Computed values

| crystal | symmetry | system | theory | remark | result | measured |
|---|---|---|---|---|---|---|
| Ta2HfVN4 | #99 | - | HSE06 | - | density of states within about 0.2 eV of the Fermi energy 0.362 states/eV per atom | - |
| As2OS2 | #129 | - | rVV10 | without LO-TO splitting | highest phonon wavenumber at q = 0 (without LO–TO splitting) 477 cm^-1 | - |
| In3GaN2As2 | #8 | (010)-plane biaxial strain: -1% | GAM | - | calculated band-gap energy 0.00 eV | - |
| Mg2Zn2S3Se | R3m | - | r2SCAN | - | calculated band-gap energy 2.40 eV | - |
| La2CuAg | #160 | - | PET-OMat-S (machine-learned potential) | without LO-TO splitting | highest phonon wavenumber at q = 0 (without LO–TO splitting) 123 cm^-1 | - |
| gallium(III) telluride | #166 | - | rVV10 | - | calculated band-gap energy 0.00 eV | Ga2Te3 (sphalerite, F-43m): band gap 1.35 eV (298 K) |
| CsScGeBr6 | P312 | at 4 GPa | PBEsol | - | minimum optical phonon frequency ω_min at the Γ point (imaginary modes negative) -36.06 cm^-1; orientationally averaged electronic relative permittivity εr,∞ 4.654; polarization-averaged long-wavelength refractive index 2.157 | - |
| Si7C | #38 | - | r2SCAN | without LO-TO splitting | highest phonon wavenumber at q = 0 (without LO–TO splitting) 628 cm^-1 | - |
| Ba6SrCa2Zn3 | Cmm2 | +3% biaxial strain in the (001) plane | PBEsol | doubtful | strain energy 6.948 meV atom⁻¹ | - |
| MgTiIr2 | #225 | - | PET-OMAD-S (machine-learned potential) | without LO-TO splitting | highest phonon wavenumber at q = 0 (without LO–TO splitting) 353 cm^-1 | - |
| Sc4YAlN6 | #38 | - | TM | - | formation energy from the elements -1.74 eV per atom | - |
| GeSn2SiO8 | Cmm2 | - | LDA | - | electron effective mass m* 0.24 mₑ | - |
| TiAu4 | #87 | - | r2SCAN | - | average volume per atom 17.0 Å³/atom | - |
| Ca4GeP | #123 | - | HSE06 | - | density of states within about 0.4 eV of the Fermi energy 0.332 states/eV per atom | - |
| Y3Te2Se | #164 | - | LDA | - | formation energy from the elements -1.60 eV per atom | - |
| Cu4Hg2SiGeS8 | #6 | - | HSE06 | - | formation energy from the elements -0.47 eV per atom | - |